formula & space group & functional & net spin moment [μB/atom] \\
\hline
Cr2PCl & R3m & SCAN & 2.00 \\
MnFe2Pd4Pt5 & Pmm2 & PBEsol & 1.09 \\